Computed values

vacant Al site near the interface of SiO₂ on both polar faces of Al₀.₂₅Ga₀.₇₅N, 5.8 Å into the Al₀.₂₅Ga₀.₇₅N from interface 1, the metal face, (0001), of Al₀.₂₅Ga₀.₇₅N against SiO₂, site bonded to 4 N; hybrid DFT (HSE06) (remark: one site in one model; the defect moves or rebonds away from this site; not converged with the cell's size; an unsure charge correction; this method missed its lab check); effective U for charge state +3 1.03 eV
H_i in the interfacial region of Si₃N₄ on Si(111), Δz = 2.4 Å into Si from interface 1, 1 Si bonded in the +1 state, 1 Si in the -1 state; TASK (remark: one site in one model; the same calculation in HSE06 missed its lab check); effective U for charge state 0 -0.59 eV
Ge vacancy near the SiO₂/Si₀.₇₅Ge₀.₂₅(110) interface (Si₀.₇₅Ge₀.₂₅ strained to Si), in the Si₀.₇₅Ge₀.₂₅, 4.8 Å away from interface 1, site bonded to 1 germanium and 3 silicon atoms; hybrid DFT (HSE06) (remark: one site in one model; a nearby site is lower; a lower state of another sort isn't counted; the carrier is trapped on other atoms nearby; this method missed its lab check); effective U for charge state 0 0.84 eV; effective U for charge state -1 0.08 eV
interstitial H near the interface of amorphous Al2O3 on ZnO(11-20), 5.5 Å into ZnO from interface 1, charge +1 configuration bonded to 1 O, charge -1 configuration bonded to 3 Zn; hybrid DFT (HSE06) (remark: one site in one model; this method missed its lab check); effective U for charge state 0 -2.21 eV